YGa2 on 4H-SiC(0001) by r2SCAN => interfacial energy 1.71 J/m2
ZrIr₂–AlSb(001) interface by r2SCAN => interfacial energy 0.73 J/m2
PtPb₄–Ge(111) interface by r2SCAN => interfacial energy 0.46 J/m2
Be–Si(001) interface by r2SCAN => interfacial energy 1.56 J/m2
TiPdGe–Si(110) interface by r2SCAN => interfacial energy 0.55 J/m2
Ru–ZnS(110) interface by r2SCAN => interfacial energy 1.86 J/m2
Sc₃CoC₄–AlGaN₂(101̄0) interface by r2SCAN => interfacial energy 1.45 J/m2
HfC–BAs(001) interface by r2SCAN => interfacial energy 1.16 J/m2
TiAl₂–GaN(101̄0) interface by r2SCAN => interfacial energy 0.64 J/m2
Pd₂As–ZnO(0001) interface by r2SCAN => interfacial energy 1.14 J/m2
HfPd₃–InAlP₂(110) interface by r2SCAN => interfacial energy 0.96 J/m2
Sr–InAs(110) interface by r2SCAN => interfacial energy -3.03 J/m2
RuB₂–AlGaN₂(101̄0) interface by r2SCAN => interfacial energy 1.66 J/m2
Re₃B–6H-SiC(0001̄) interface by r2SCAN => interfacial energy 2.69 J/m2
LaC₂–CdS(0001) interface by r2SCAN => interfacial energy -2.97 J/m2
PtSn₄–β-Ga₂O₃(100) interface by r2SCAN => interfacial energy 1.22 J/m2
ScAu–ZnO(0001) interface by r2SCAN => interfacial energy -3.18 J/m2
TiB–ZnTe(001) interface by r2SCAN => interfacial energy 1.29 J/m2
NiSi–Si(110) interface, with As segregation by r2SCAN => interfacial energy 1.24 J/m2
Re on ZnSe(110) by r2SCAN => interfacial energy 1.88 J/m2
Y₅Si₃–α-Ga₂O₃(0001) interface by r2SCAN => interfacial energy -4.58 J/m2
TaSi2 on ZnSe(001) by r2SCAN => interfacial energy 1.49 J/m2
NiAs₂–ZnO(101̄0) interface by r2SCAN => interfacial energy 1.52 J/m2
PtTe on β-Ga2O3(001) by r2SCAN => interfacial energy 1.61 J/m2
Nb3Au on SiGe(001) by r2SCAN => interfacial energy 0.50 J/m2
ReO₃–InP(001) interface by r2SCAN => interfacial energy -0.36 J/m2
CaGe₂–4H-SiC(0001) interface by r2SCAN => interfacial energy 1.55 J/m2
V3Si on Si(110), with segregated S by r2SCAN => interfacial energy 0.60 J/m2
Ti3SiC2 on BP(110) by r2SCAN => interfacial energy -0.06 J/m2
MoIr₃–GaN(0001) interface by r2SCAN => interfacial energy 1.72 J/m2
Zr₃In–ZnO(0001) interface by r2SCAN => interfacial energy -5.54 J/m2
Zn–Cd₂SeTe(001) interface by r2SCAN => interfacial energy 0.24 J/m2